{"compound": "α-quartz SiO2(0001) with 9.7 geminal silanols per nm²", "system": "etch step (*O)2SiF2 + HF(g) → (*O)SiF3 + *OH (HF breaking the Si-O back bond, with a neighbouring group of the surface as the proton's relay), 1.44 nm² cell", "method": "r2SCAN+rVV10", "remark": "the saddle covers only a later part of the step", "lower bound on the transition state's imaginary frequency [cm-1]": 212}